Simulation summary

Formula, System, Functional, Remark, Initial-state O 1s binding-energy shift (relative to its element's mean in the defect-free film) [eV], Initial-state O 1s binding-energy shift (relative to the same atom without the defect) [eV]
a-InGaZnO₄ (cooling rate 270 K/ps), "O atom (bonded to 1 In, 1 Ga and 2 Zn; 2.79 Å from the defect) at interstitial H (charge +1; as a hydroxyl; nearest metals Zn at 2.3 Å, In at 2.5 Å, Zn at 2.8 Å, In at 2.9 Å and Zn at 3.1 Å)", r2SCAN, "not checked against measurements; a learned potential made the glass; without the cell's charged background, about 0.2 eV higher per unit of positive charge; with the core hole its sign may differ", 0.26, 0.10
amorphous gallium-zinc oxide (2:1 Ga:Zn), "O atom (neighbours Ga at 1.89 Å (which has 4 O), Ga at 1.91 Å (4 O), Ga at 1.96 Å (5 O); 2.47 Å from the defect) at an O vacancy (charge +2; the missing O was bonded to 3 Ga; nearest metals Ga at 2.2 Å, Ga at 2.2 Å, Ga at 2.8 Å, Ga at 3.3 Å and Zn at 3.4 Å)", r2SCAN, "not checked against measurements; a learned potential made the glass; includes a lasting rearrangement of the glass; without the cell's charged background, about 0.2 eV higher per unit of positive charge; with the core hole its sign may differ", 0.22, 0.75
amorphous InGaZnO_x (In/Ga/Zn molar ratio 4/2/3), "O atom (bonded to 2 Ga and 2 Zn; 2.99 Å from the defect) at an O vacancy holding one H (charge +1; as H on metal; the missing O was bonded to 1 In, 1 Ga and 2 Zn; nearest metals Zn at 1.9 Å, Zn at 2.0 Å, Ga at 2.9 Å, Ga at 3.0 Å and In at 3.7 Å)", r2SCAN, "not checked against measurements; a learned potential made the glass; includes a lasting rearrangement of the glass; without the cell's charged background, about 0.2 eV higher per unit of positive charge; with the core hole its sign may differ", 0.93, 0.14
amorphous InGaZnO_x (In/Ga/Zn molar ratio 1/1/4), "O atom (bonded to 2 Ga and 1 Zn; 3.98 Å from the defect) at interstitial H (charge +1; as a hydroxyl; nearest metals Zn at 2.3 Å, Ga at 2.4 Å, Ga at 2.7 Å, Zn at 2.8 Å and Zn at 3.2 Å)", r2SCAN, "not checked against measurements; a learned potential made the glass; includes a lasting rearrangement of the glass; without the cell's charged background, about 0.2 eV higher per unit of positive charge; with the core hole its sign may differ", 0.22, 0.27
amorphous Ga-Zn oxide (Ga:Zn = 1:2), "O atom (bonded to 1 Ga and 2 Zn; 2.99 Å from the defect) at an O vacancy holding one H (charge -1; as H on metal; the missing O was bonded to 1 Ga and 3 Zn; nearest metals Zn at 1.5 Å, Zn at 1.6 Å, Zn at 1.8 Å, Zn at 2.0 Å and Zn at 3.3 Å)", r2SCAN, "not checked against measurements; a learned potential made the glass; metals trap two of the electrons, and in HSE06 such forms are almost never as stable as charge +1; without the cell's charged background, about 0.2 eV higher per unit of positive charge; with the core hole its sign may differ", -0.37, 0.14
amorphous InGaZnO_x (In/Ga/Zn molar ratio 2/1/2), "O atom (bonded to 1 In, 1 Ga and 1 Zn; 3.50 Å from the defect) at an O vacancy (charge 0; the missing O was bonded to 2 In and 2 Zn; nearest metals In at 2.0 Å, In at 2.2 Å, Zn at 2.6 Å, Zn at 3.1 Å and In at 3.7 Å)", r2SCAN, not checked against measurements; a learned potential made the glass; it may ionize in a larger cell; with the core hole its sign may differ, -0.01, 0.18
amorphous InGaZnO_x (In/Ga/Zn molar ratio 5/1/3), "O atom (bonded to 1 In and 2 Ga; 2.58 Å from the defect) at interstitial H (charge +1; as a hydroxyl; nearest metals Zn at 2.3 Å, In at 2.6 Å, In at 2.7 Å, In at 2.7 Å and Zn at 3.0 Å)", r2SCAN, "not checked against measurements; a learned potential made the glass; without the cell's charged background, about 0.2 eV higher per unit of positive charge; with the core hole its sign may differ", 0.70, 0.17
amorphous indium-zinc oxide (1:5 In:Zn), "O atom (bonded to 1 In and 3 Zn; 3.96 Å from the defect) at an O vacancy holding one H (charge +1; as H on metal; the missing O was bonded to 4 Zn; nearest metals Zn at 1.8 Å, Zn at 1.8 Å, Zn at 2.4 Å, Zn at 2.9 Å and Zn at 3.1 Å)", r2SCAN, "not checked against measurements; a learned potential made the glass; without the cell's charged background, about 0.2 eV higher per unit of positive charge; with the core hole its sign may differ", -0.43, -0.18
amorphous InGaZnO_x (In/Ga/Zn molar ratio 1/3/2), "O atom (bonded to 1 In and 2 Ga; 2.80 Å from the defect) at an O vacancy (charge +2; the missing O was bonded to 1 In, 1 Ga and 1 Zn; nearest metals Zn at 2.4 Å, In at 2.9 Å, Ga at 3.2 Å, Ga at 3.3 Å and Ga at 3.4 Å)", r2SCAN, "not checked against measurements; a learned potential made the glass; without the cell's charged background, about 0.2 eV higher per unit of positive charge; with the core hole its sign may differ", 0.32, 0.13
amorphous In-Ga oxide (In:Ga = 1:1), "O atom (of a hydroxyl; neighbours In at 2.23 Å (which has 5 O), In at 2.27 Å (6 O), In at 2.43 Å (6 O); H at 0.980 Å; 0.98 Å from the defect) at an O vacancy holding two H (charge +2; as one H on metal and a hydroxyl; the missing O was bonded to 2 In and 1 Ga; nearest metals Ga at 1.9 Å, In at 2.3 Å, In at 2.3 Å, Ga at 3.6 Å and In at 3.7 Å)", r2SCAN, "not checked against measurements; a learned potential made the glass; without the cell's charged background, about 0.2 eV higher per unit of positive charge; with the core hole its sign may differ", 1.03, 1.50
amorphous InGaZnO_x (In/Ga/Zn molar ratio 1/3/6), "O atom (bonded to 1 Ga and 2 Zn; 2.85 Å from the defect) at an O vacancy holding one H (charge -1; as H on metal; the missing O was bonded to 1 Ga and 2 Zn; nearest metals Ga at 1.5 Å, Zn at 1.7 Å, Zn at 1.8 Å, Zn at 2.7 Å and Ga at 3.3 Å)", r2SCAN, "not checked against measurements; a learned potential made the glass; metals trap two of the electrons, and in HSE06 such forms are almost never as stable as charge +1; without the cell's charged background, about 0.2 eV higher per unit of positive charge; with the core hole its sign may differ", -0.76, 0.10
amorphous indium-gallium oxide (2:1 In:Ga), "O atom (bonded to 1 In and 2 Ga; 2.83 Å from the defect) at interstitial H (charge +1; as a hydroxyl; nearest metals In at 2.6 Å, In at 2.6 Å, In at 2.9 Å, In at 3.2 Å and Ga at 3.4 Å)", r2SCAN, "not checked against measurements; a learned potential made the glass; without the cell's charged background, about 0.2 eV higher per unit of positive charge; with the core hole its sign may differ", 0.12, 0.05